Compound & Space group & Case & Theory & Remark & Electron effective mass [m_e] \\
\hline
TiSi₃O₈ & P3m1, trigonal & (101̄0) plane strained biaxially by +1.5% & PBEsol & doubtful & 4.78 \\
GeSc2Se2Te2 & C2 & C2 order & AM05 & doubtful: the gap is so narrow that the bands may be inverted & 0.48 \\